## O vacancy with added H near the amorphous Al2O3/amorphous InGa3Zn2O8 interface, in the amorphous Al2O3, 0.7 Å away from interface 1
r2SCAN results
remark: one site in one model; includes a wider rearrangement of the stack; not checked against measurements
energy required to remove the H atom to a free neutral atom at fixed defect charge +1: 4.20 eV

## Ga dangling bond (backed by two As and one O) with added H near the interface of Al2O3 on Ga-terminated GaAs(001), 0.7 Å into GaAs from interface 1 (cation-terminated top (001) face of GaAs, in contact with Al2O3)
HSE06 results
remark: one site in one model; a lower structure may be missing; not checked against measurements
energy required to remove the H atom to a free neutral atom at fixed defect charge 0: 3.13 eV
energy released on binding a free H atom when EF lies at the top of the GaAs valence band: 1.98 eV
Eb vs. free H atom (EF = Ev + Eg/2 in GaAs, > 0 if bound): 2.61 eV
Eb vs. free H atom (EF = Ec of GaAs, > 0 if bound): 3.00 eV